Simulation summary

r²SCAN+rVV10 gives C₂H₅O₅P [P2₁2₁2₁, no. 19] a mean electron mass of 8.60 m_e.

r²SCAN predicts that Ni₂CoSb [P4/mmm, no. 123] has an electrons per atom (filled shells, Sb 5p) of 3.6 and a band centre from the Fermi level (filled shells, Sb 5p) of -5.25 eV.

r²SCAN+rVV10 predicts that Rb3LiCu2Cl8 [C2/m] has a net moment of 0.00 μB/atom.

r²SCAN gives NaPt2Ga2 [P4/mbm] a mean Bader basin volume (Na) of 8.5 Å³, a mean Bader basin volume (Pt) of 23.4 Å³ and a mean Bader basin volume (Ga) of 12.7 Å³.

r²SCAN gives Cu₆ZnIn [P6̄m2, no. 187] an electrons per atom (filled shells, In 5p) of 3.0 and a band centre from the Fermi level (filled shells, In 5p) of -3.96 eV.

r²SCAN gives ScPtCuZn [F4̄3m, no. 216] a bulk modulus of 137 GPa.

r²SCAN+rVV10 predicts that Rb₂Ca₂US₆ [C2/m, no. 12] has a field gradient Vzz (Rb) of -5.36 ×10²¹ V/m², a field gradient's asymmetry (Rb) of 0.31, a quadrupole coupling size (Rb) of 17.3 MHz, a highest NQR line (Rb) of 8.78 MHz, a field gradient Vzz (Ca) of 1.05 ×10²¹ V/m² and a field gradient's asymmetry (Ca) of 0.10.

r²SCAN gives scheelite scandium orthovanadate a mean Bader charge (Sc) of 2.18 e, a mean Bader charge (V) of 2.32 e and a mean Bader charge (O) of -1.12 e.

r²SCAN gives K₃Sc(IO₃)₆ [P1̄, no. 2] a field gradient Vzz (Sc) of 2.20 ×10²¹ V/m², a field gradient's asymmetry (Sc) of 0.70, a quadrupole coupling size (Sc) of 11.7 MHz and a highest NQR line (Sc) of 2.38 MHz.

r²SCAN gives Pd₅Pt [P6̄m2, no. 187] a nearest neighbours (Pd–Pd) of 2.74 Å and a nearest neighbours (Pt–Pt) of 2.74 Å.

r²SCAN shifted to the HSE06 gap gives Na₂ZnB₆O₁₁ [C2/c, no. 15] a refractive index at 589 nm (nearly perpendicular to the bc plane) of 1.54, a refractive index at 589 nm (along b) of 1.58 and a refractive index at 589 nm (at 5° from c) of 1.61.

r²SCAN+U+rVV10 gives Cs2CaMnCl6 [Fm-3m] a nearest neighbours (Mn–Cl) of 2.53 Å, a nearest neighbours (Ca–Cl) of 2.69 Å and a nearest neighbours (Cs–Cl) of 3.69 Å.

r²SCAN predicts that Zr₆In₂Al [P6̄2m, no. 189] has a colour CIELAB (L*) of 73, a colour CIELAB (a*) of 10, a colour CIELAB (b*) of 1 and a colour CIELAB (C*) of 10.

r²SCAN predicts that La₃NiIn [C2/m, no. 12] has a permittivity at 633 nm (ε1) of -3.4 and a permittivity at 633 nm (ε2) of 23.

r²SCAN predicts that LaPd₈Cu₄ [I4/mmm, no. 139] has a computed band gap of 0.00 eV.

r²SCAN gives Y₃IrO₇ [P2₁/m, no. 11] a distance to the next valence band of its spin of 0.00 eV.

r²SCAN gives HfAgB [Cmcm, no. 63] a states at the Fermi level of 0.26 per eV per atom.

r²SCAN gives Zr4Co2In5 [P2/m] a computed band gap of 0.00 eV.

r²SCAN+U gives CuNiAuO₄ [Imma, no. 74] a volume of 11.2 Å³/atom.

r²SCAN gives Cu2PtIn [P4/mmm] a bulk modulus of 158 GPa.

r²SCAN predicts that Zr2VMo3 [R-3m] has a unscreened plasma energy of free electrons of 4.44 eV, a least unscreened plasma energy over polarisations of 3.65 eV, a lowest plasmon of 10.24 eV, a plasmonic quality −ε1/ε2 at 633 nm of 0.00, a sunlight absorbed by an opaque piece of 36 % and a daylight through a 10 nm film of 12 %.

r²SCAN predicts that BaMg3Pd [Pm-3m] has a states at the Fermi level of 0.58 per eV per atom.

r²SCAN+rVV10 gives C₄H₅AgN₄O₃ [P2₁, no. 4] a hole mass (at 17° from [10−1]) of 1.4 m_e and a hole mass (at 32° from the normal to the bc plane) of 2.8 m_e.

r²SCAN shifted to the HSE06 gap predicts that PbNpZrO₆ [P3̄1c, no. 163] has a refractive index at long wavelengths of 2.19, an electronic permittivity of 4.79, a refractive index at 589 nm of 2.28, a birefringence at long wavelengths of 0.157, a birefringence at 589 nm of 0.166 and a Abbe number of 16.